DFT results

ScBr2I (C2/m), biaxially strained by +1.2% in the (001) plane by rev-vdW-DF2 -> orientationally averaged effective hole mass (harmonic average) 0.705 mₑ, energy relative to the unstrained structure 1.125 meV/atom, mean in-plane stress (negative in compression) 0.523 GPa
ZrSnSi2O8 (I-4), biaxially strained by -3% in the (001) plane by GGA-PBEsol (remark: doubtful) -> orientationally averaged effective hole mass (harmonic average) 1.569 mₑ
Sr4Zr3O10 (I4/mmm) by SCAN -> orientationally averaged effective hole mass (harmonic average) 1.381 mₑ
AuGa2PSe2 (I-4m2) by TASK -> orientationally averaged effective hole mass (harmonic average) 0.205 mₑ, 50th-percentile optical transition energy 4.896 eV
MgGeF6 (magnesium hexafluorogermanate) (P-31c) by LDA (remark: doubtful) -> orientationally averaged effective hole mass (harmonic average) 7.321 mₑ
Li8ZrSnO8 (Amm2) by r²SCAN (remark: doubtful) -> orientationally averaged effective hole mass (harmonic average) 5.561 mₑ
SnSe (I4/m), -1.6% biaxial strain in the (001) plane by r²SCAN -> orientationally averaged effective hole mass (harmonic average) 0.541 mₑ [measured: unstrained SnSe (orthorhombic, distorted NaCl, Pnma): hole mass 0.15 m_e]
HfGeN2O (Cc), biaxially strained by -1.5% in the (001) plane by mBJ -> orientationally averaged effective hole mass (harmonic average) 3.506 mₑ